Simulation summary

With DFT-HSE06, we obtain for RuWV4 (No. 65) (-1% biaxial strain in the (001) plane) a density of electronic states g(E) within roughly 0.2 eV on either side of the Fermi level of 0.379 states/eV per atom, an energy difference ΔE with respect to the unstrained lattice of 3.813 meV atom⁻¹ and an average in-plane stress (tensile positive) of -4.568 GPa.
Calculations on NbCrBa2S5O (No. 107) with PBEsol+DMFT (remark: not the ground state) yield a long-time d-shell moment in the paramagnet (maximum over sites) of 3.083 μB and a maximum instantaneous local moment of a d shell of 3.309 μB.
With DFT (LDA), we obtain for CsCl-type cobalt monosilicide (No. 221) a net magnetic moment μ of 0.08 μ_B/atom.
With DFT-PBEsol, we obtain for NaRb5O2Te (No. 123) an electron effective mass m* of 0.35 m_e.
With optPBE-vdW, we obtain for Zn2MgSr (No. 160) a ΔHf of -0.19 eV/atom.
Calculations on MgPtPd2 (P4/mmm) with rVV10 yield a ΔHf of -0.51 eV/atom.
With mBEEF, we obtain for ZnIrSr (No. 187) a density of electronic states g(E) within roughly 0.2 eV on either side of the Fermi level of 0.341 states/eV per atom and an average electron speed at the Fermi level of 6.837 10⁵ m/s.
Calculations on W5Mo3 (No. 119) with BEEF-vdW yield a density of electronic states g(E) within roughly 0.2 eV on either side of the Fermi level of 0.527 states/eV per atom.
With MS1, we obtain for RhCu3 (No. 194) a ΔHf of 0.07 eV/atom.
With MACE-MPA-0 (machine-learned potential), we obtain for Ru2GeO (R3m) (remark: doubtful: the cell is unstable against strain in DFT) a compression modulus of 213 GPa.
With PET-MAD-S 1.6 (machine-learned potential), we obtain for Hg4S3Te (No. 38) an average volume per atom of 28.4 Å³ per atom.
With DFT-HSE06, we obtain for KInO2 (P63/mmc) (on the lattice of KRhO2) a calculated Eg^dir of 4.701 eV.
Calculations on LaSi4Ge (No. 8) with PET-OMAD-S (machine-learned potential) yield a ΔHf of -0.25 eV/atom.
With DFT-PBEsol, we obtain for BiGa2SbO8 (No. 71) a calculated electronic band gap of 0.00 eV.
With DFT-r2SCAN, we obtain for Pt2CoAl (P4/mmm) an average volume per atom of 13.8 Å³ per atom.
Calculations on Ba4SbAs (P4/mmm) with DFT-r2SCAN yield a 300 K lattice-scattering resistivity in the basal plane of 66.86 μΩ cm, a phonon-limited resistivity along the c axis at 300 K of 62.43 μΩ cm, an e-ph coupling constant of 0.285 and an electron MFP at 300 K of 6.072 nm.
With DFT-r2SCAN, we obtain for CdBaOSe (No. 186) (+0.75% biaxial strain in the (0001) plane) an average volume per atom of 25.6 Å³ per atom.
Calculations on GaAgAu2 (No. 123) with r2SCAN+rVV10 yield a density of electronic states g(E) within roughly 0.2 eV on either side of the Fermi level of 0.334 states/eV per atom, an average electron speed at the Fermi level of 10.41 10⁵ m/s, a free-carrier plasma energy averaged over all directions of 8.317 eV, an in-plane Drude plasma frequency of 8.613 eV, an ωp ∥ c of 7.692 eV and a direction-averaged ρλ of 8.584 10⁻¹⁶ Ω m².
With DFT-HSE06, we obtain for SnZn2Ti2 (No. 65) (on the lattice of Sc2Zn2Sn) a calculated electronic band gap of 0.00 eV.
Calculations on Al2SrPo4 (No. 97) with AK13 yield an electron effective mass m* of 0.33 m_e.
Calculations on ZnNiV2Ti2 (No. 119) with DFT-HSE06 yield a density of electronic states g(E) within roughly 0.4 eV on either side of the Fermi level of 0.682 states/eV per atom.
Calculations on MoRu3Al2 (P4/mmm) with SevenNet-l3i5 (machine-learned potential) yield a stiffness matrix element C44 of 72.03 GPa, a Poisson's ratio (Hill) of 0.346, an aggregate compressional wave velocity VP of 5.441 km/s, a transverse elastic wave velocity in the polycrystal of 2.641 km/s and a ΘD (elastic) of 364.1 K.
With DFT-PBEsol, we obtain for Cd2Hg2SeTe3 (No. 42) an isotropic shear modulus μ (Hill approximation) of 13.79 GPa, a Hill Young's modulus EH of 37.43 GPa, a Poisson's ratio (Hill) of 0.358, an aggregate compressional wave velocity VP of 3.010 km/s, a transverse elastic wave velocity in the polycrystal of 1.417 km/s and a ΘD (elastic) of 148.2 K.
With AM05, we obtain for Hf2SeS (No. 74) an average volume per atom of 18.2 Å³ per atom.